Computed values

polar o-Hf₀.₅Zr₀.₅O₂ with 6.25% of the cations replaced by Ti, Hf₁₅Zr₁₅Ti₂O₆₄ SQS (one configuration), (001) film, in-plane strain -3% biaxial, single domain, long axis labelled 1, polarization axis labelled 3 with its sense taken from the fluorite parent by DFT-LDA (remark: not checked against measurements) => stress-form piezoelectric constant (e31) -0.57 C/m2, stress-form piezoelectric constant (e32) -1.85 C/m2, stress-form piezoelectric constant (e15) 0.04 C/m2, stress-form piezoelectric constant (e24) 1.01 C/m2
Ru(CH2CHCHCH2)(PhEt) adsorbed on Ru(10-15), PhEt: ethylbenzene by rev-vdW-DF2 => shortest bond between an Ru atom of the adsorbate and an Ru atom of the surface 2.64 Å, minimum bond length from adsorbed-species carbon to surface ruthenium 2.13 Å, minimum bond length from adsorbed-species hydrogen to surface ruthenium 2.00 Å, longest intra-adsorbate C-C bond length 1.54 Å, max. Ru-C bond length (adsorbate) 2.28 Å
addition channel of the gas-phase MoOCl₃ + HCl reaction leading to Mo(OH)Cl₄ by ωB97X-D3(BJ) => separation in the product of the hydrogen and chlorine atoms whose bond was cleaved 4.03 Å, Mayer bond index for the cleaved H-Cl bond in the product 0.00, new Mo–Cl bond length in the product 2.22 Å, Mayer bond order (MBO) of the newly formed Mo–Cl bond in the product 1.14, new H–O bond length in the product 0.97 Å, Mayer bond order (MBO) of the newly formed H–O bond in the product 0.92
SiCl₄ on a chlorinated rutile TiO₂(110) slab with 2.6 terminal and 2.6 bridging Cl per square nanometre, adsorbed as the whole molecule, 0.87 per square nanometre by r²SCAN+rVV10 => Bader net charge on the adsorbed molecule or its fragments 0.02 e, vacuum energy level shift on adsorption -0.27 eV